{"compound": "Mn4FeRu3Ni4Ga4", "space_group": "P-43m", "method": "HSE06 hybrid DFT", "near-Fermi-level density of states (DOS, window half-width ≈ 0.4 eV) [states/eV per atom]": 0.422, "electron spin polarization in an energy window around EF [%]": -18.73, "maximum local spin moment [μ_B]": 3.914}
{"compound": "tetragonal Ni9InSn2 intermetallic", "space_group": "#123", "method": "DFT (PBEsol)", "near-Fermi-level density of states (DOS, window half-width ≈ 0.4 eV) [states/eV per atom]": 1.046, "electron spin polarization in an energy window around EF [%]": -5.54, "maximum local spin moment [μ_B]": 0.075}